DFT results

r²SCAN gives LaMn2Ni4 (P63/mmc) a theoretical band gap of 0.00 eV.